Computed values

Task: estimate the PBEsol ΔSCF on HSE06 geometries result for an Al atom (bonded to 3 N at 1.88 to 1.89 Å; 1.9 Å from the defect's centre; 1.0 Å into the Al0.25Ga0.75N from the interface at the N face (000-1) of GaN) at an N vacancy (charge 0; spin moment 1 μB; 0.9 Å into the GaN from the interface at the N face (000-1) of GaN) in a stack of Al<sub>0.25</sub>Ga<sub>0.75</sub>N coherently grown on (0001)-oriented GaN (remark: atoms' shifts narrowly missed their lab check; one small model of the interface; the alloy is an ordered stand-in; the frozen core made Al's shifts 12% off in test molecules).
Answer: initial-state part of the Al 2p shift (relative to the mean line inside the Al0.25Ga0.75N without the defect) 0.71 eV